DFT results

Task: estimate the DFT (r2SCAN) result for a two-dimensional crystal of GeSb2Te4.
Answer: ionization potential 5.0 eV

Q: What does DFT (PBEsol) give for rock-salt AgCl in Fm-3m, no. 225 (+3% shear deformation between [001] and [110])?
A: The energy relative to the unstrained cell is 0.259 meV/atom and the shear stress is 0.141 GPa.

Task: estimate the DFT (r2SCAN) result for NbVO5 in Pmn21, no. 31 (under uniaxial strain of -2% in the [010] direction).
Answer: computed smallest direct gap 2.174 eV

Q: What does DFT-LDA give for TiW in Cmmm, no. 65 (-3% biaxial strain in (001), no Poisson relaxation)?
A: The density of states within about 0.2 eV of the Fermi level is 1.331 states/eV per atom and the mean Fermi velocity is 4.308 10⁵ m/s.

Task: estimate the PBEsol+SOC result for ordered Mg0.75Cd0.25 in Pm-3m, no. 221 (under uniaxial strain of +0.8% in the [001] direction).
Answer: density of states within about 0.2 eV of the Fermi level 0.414 states/eV per atom and mean Fermi velocity 10.28 10⁵ m/s

Task: estimate the r²SCAN+rVV10 result for GePbCSn in R3m, no. 160.
Answer: density of states within about 0.2 eV of the Fermi level 0.193 states/eV per atom and mean Fermi velocity 4.862 10⁵ m/s

Task: estimate the DFT (PBEsol) result for IrCo2Cu2Al10 in P4mm, no. 99 (biaxially strained by +3% in the (001) plane) (remark: doubtful).
Answer: mean in-plane stress, positive in tension 5.669 GPa

Task: estimate the DFT (r2SCAN) result for 4H-SiC in P63mc, no. 186 (initially P63mc, polymorph 1) (remark: doubtful: it includes the strain energy of another functional's geometry).
Answer: formation energy -0.4 eV per atom
Experimentally, it has a formation enthalpy of -66.6 kJ/mol, or -0.345 eV/atom (4H).

Q: What does optB88-vdW give for Ti2SiCN2 in P3m1?
A: The density of states within about 0.2 eV of the Fermi level is 0.216 states/eV per atom.

Task: estimate the SCAN result for TaRuO4 in Pmmm, no. 47.
Answer: computed band gap 0.0 eV

Task: estimate the DFT-LDA result for a two-dimensional crystal of SnS2.
Answer: hole mass (harmonic mean over directions) 0.437 m_e and mean in-plane Young's modulus of the sheet 92.93 N/m

Task: estimate the DFT (PBE) result for Al2TaNbO8 in Cm, no. 8.
Answer: volume 12 Å³ per atom

Task: estimate the DFT (PBEsol) result for ZrTi3Si2Ge2 in Pmmm (at 12 GPa).
Answer: density of states within about 0.2 eV of the Fermi level 0.548 states/eV per atom

Task: estimate the DFT (PBE) result for Al5InN6 in P31m, no. 157 (biaxially strained by +1.5% in the (0001) plane) (remark: without LO-TO splitting).
Answer: highest zone-center phonon frequency 719 cm⁻¹

Q: What does optB88-vdW give for Pb2TiHfO6 in Pmm2, no. 25 (biaxially strained by -1% in the (001) plane)?
A: The volume is 14 Å³ per atom.

Task: estimate the PBE+D3(BJ) result for In2S3 in R-3m, no. 166.
Answer: density 4.898 g/cm³, mean distance to the nearest neighbour 2.583 Å, lattice constant a 3.810 Å, lattice constant c 26.36 Å and mean distance from the In site to its 6 nearest neighbours 2.675 Å
Measurements on In2S3 (I41/amd) find a density of 4.63 g/cm³.